Formula  Space group  Case  Theory  Computed smallest direct gap [eV]
ordered Mg0.5Cd0.5S  Pna21, no. 33  (1 0 0)-oriented surface, slab thickness = 7.1 Å  HSEsol  3.357